TASK on r²SCAN geometries run on InGaZnO4 (R3m) with Nb on 25% of the In sites (3.1×10²¹ cm⁻³), crystal with Ga and Zn in separate layers, periodic array of neutral dopants, at the undoped r2SCAN lattice, site symmetry 3m, no spin-orbit coupling (remark: not checked against measurements; another form is close in energy, and other methods may prefer it; dopant states pin the Fermi level, so the carrier count is an estimate) finished: shift of the valence band edge on doping (aligned at the host's cores) = -0.012 eV, spectral weight kept by the valence band edge = 98 %, share of the valence band edge on Nb = 0.1 %, spin splitting of the valence band edge (minority minus majority) = 0.002 eV, shift of the conduction band edge on doping (aligned at the host's cores) = 0.164 eV, spectral weight kept by the conduction band edge = 79 %
TASK on r²SCAN geometries run on monoclinic β-Ga2O3 (C2/m) with 8.33% of the Ga atoms replaced by Ta (3.2×10²¹ cm⁻³), neutral dopants periodically arranged on sites with 6-fold oxygen coordination, undoped lattice constants from r2SCAN, SOC omitted (remark: not checked against measurements; dopant states pin the Fermi level, so the carrier count is an estimate) finished: shift of the valence band edge on doping (aligned at the host's cores) = -0.128 eV, spectral weight kept by the valence band edge = 96 %, share of the valence band edge on Ta = 0.2 %, spin splitting of the valence band edge (minority minus majority) = 0.002 eV, shift of the conduction band edge on doping (aligned at the host's cores) = 0.010 eV, spectral weight kept by the conduction band edge = 60 %
HSE06 on r²SCAN geometries run on P42/mnm SnO2 with [Bi_Sn] = 1.1×10²¹ cm⁻³ (4.17% of Sn sites), without spin-orbit coupling, periodic arrangement of neutral dopant atoms, undoped bulk r2SCAN cell dimensions (remark: not checked against measurements) finished: shift of the valence band edge on doping (aligned at the host's cores) = -0.018 eV, spectral weight kept by the valence band edge = 99 %, share of the valence band edge on Bi = 0.0 %, spin splitting of the valence band edge (minority minus majority) = 0.018 eV
HSE06 on r²SCAN+rVV10 geometries run on 2H-WS2 (P63/mmc) with a substitutional Nb_W density of 7.7×10²⁰ cm⁻³ (4.17% of the W sublattice), layered crystal in bulk form, neutral dopant superlattice, r2SCAN+rVV10 cell parameters of the undoped host, SOC excluded (remark: not checked against measurements) finished: shift of the valence band edge on doping (aligned at the host's cores) = 0.127 eV, spectral weight kept by the valence band edge = 97 %, share of the valence band edge on Nb = 3.7 %, shift of the conduction band edge on doping (aligned at the host's cores) = 0.040 eV, spectral weight kept by the conduction band edge = 98 %, share of the conduction band edge on Nb = 0.9 %
TASK on r²SCAN geometries run on Si-doped β-Ga2O3 (C2/m, 2.5% of Ga sites substituted, 9.5×10²⁰ cm⁻³), neutral dopants periodically arranged on sites with 4-fold oxygen coordination, undoped lattice constants from r2SCAN, SOC omitted (remark: not checked against measurements) finished: shift of the valence band edge on doping (aligned at the host's cores) = -0.025 eV, spectral weight kept by the valence band edge = 95 %, share of the valence band edge on Si = 0.0 %, shift of the conduction band edge on doping (aligned at the host's cores) = -0.054 eV, spectral weight kept by the conduction band edge = 99 %, share of the conduction band edge on Si = 0.5 %
HSE06 on r²SCAN geometries run on 4H-SiC (P63mc) with B on 6.25% of the Si sites (3.0×10²¹ cm⁻³), periodic array of neutral dopants, site beside 4 C (hexagonal), at the undoped r2SCAN lattice, site symmetry 3m, no spin-orbit coupling (remark: not checked against measurements; another form is close in energy, and other methods may prefer it) finished: shift of the valence band edge on doping (aligned at the host's cores) = 0.449 eV, spectral weight kept by the valence band edge = 85 %, share of the valence band edge on B = 3.8 %, shift of the conduction band edge on doping (aligned at the host's cores) = 0.243 eV, spectral weight kept by the conduction band edge = 99 %, share of the conduction band edge on B = 0.6 %
HSE06 on r²SCAN geometries run on 3.0×10²¹ cm⁻³ As-doped SiC (polytype 4H, P63mc, Si-site dopant fraction 6.25%), r2SCAN cell dimensions of the dopant-free crystal, periodic neutral dopants, k site 4-fold coordinated by C, local point group 3m, spin-orbit effects excluded (remark: not checked against measurements; another form is close in energy, and other methods may prefer it) finished: shift of the valence band edge on doping (aligned at the host's cores) = -0.086 eV, spectral weight kept by the valence band edge = 96 %, share of the valence band edge on As = 0.8 %, shift of the conduction band edge on doping (aligned at the host's cores) = -0.204 eV, spectral weight kept by the conduction band edge = 99 %, share of the conduction band edge on As = 8.7 %
r2SCAN run on crystalline germanium (Fd-3m) with 2.0×10²⁰ cm⁻³ of carbon impurities occupying 0.463% of the lattice sites, neutral dopants on a regular lattice, r2SCAN cell of the dopant-free crystal, SOC off, L valley used for the CBM (remark: not checked against measurements) finished: shift of the valence band edge on doping (aligned at the host's cores) = -0.008 eV, spectral weight kept by the valence band edge = 99 %, share of the valence band edge on C = 0.4 %, shift of the conduction band edge on doping (aligned at the host's cores) = -0.033 eV, spectral weight kept by the conduction band edge = 97 %, share of the conduction band edge on C = 0.8 %
LAK on r²SCAN geometries run on GaAs (space group F-43m) doped with 6.9×10²⁰ cm⁻³ Mg occupying 3.12% of the Ga sublattice, without spin-orbit coupling, periodic arrangement of neutral dopant atoms, undoped bulk r2SCAN cell dimensions (remark: not checked against measurements) finished: shift of the valence band edge on doping (aligned at the host's cores) = 0.058 eV, spectral weight kept by the valence band edge = 98 %, share of the valence band edge on Mg = 0.4 %, shift of the conduction band edge on doping (aligned at the host's cores) = 0.060 eV, spectral weight kept by the conduction band edge = 90 %, share of the conduction band edge on Mg = 0.1 %
r2SCAN run on heavily Zr-doped In2O3 (Ia-3) with 3.12% substitution on the In sublattice (9.5×10²⁰ cm⁻³), periodic supercell, dopant charge state q = 0, site next to 6 O, undoped r2SCAN cell parameters, site point group 2, SOC not included (remark: not checked against measurements; another form is close in energy, and other methods may prefer it) finished: shift of the valence band edge on doping (aligned at the host's cores) = -0.052 eV, spectral weight kept by the valence band edge = 95 %, share of the valence band edge on Zr = 0.1 %, shift of the conduction band edge on doping (aligned at the host's cores) = 0.048 eV, spectral weight kept by the conduction band edge = 97 %, share of the conduction band edge on Zr = 0.5 %
HSE06 on r²SCAN geometries run on P42/mnm SnO2 with [Pb_Sn] = 1.7×10²¹ cm⁻³ (6.25% of Sn sites), without spin-orbit coupling, periodic arrangement of neutral dopant atoms, undoped bulk r2SCAN cell dimensions (remark: not checked against measurements) finished: shift of the valence band edge on doping (aligned at the host's cores) = -0.021 eV, spectral weight kept by the valence band edge = 99 %, share of the valence band edge on Pb = 0.0 %, shift of the conduction band edge on doping (aligned at the host's cores) = -0.177 eV, spectral weight kept by the conduction band edge = 96 %, share of the conduction band edge on Pb = 9.9 %
LAK on r²SCAN geometries run on SiGe (F-43m) at 6.25% C occupancy of the Si site (1.5×10²¹ C atoms per cm³), periodically doped ordered alloy, neutral impurities, r2SCAN cell parameters from before doping, excluding SOC (remark: not checked against measurements) finished: shift of the valence band edge on doping (aligned at the host's cores) = -0.012 eV, spectral weight kept by the valence band edge = 94 %, share of the valence band edge on C = 2.8 %, shift of the conduction band edge on doping (aligned at the host's cores) = -0.001 eV, spectral weight kept by the conduction band edge = 93 %, share of the conduction band edge on C = 4.1 %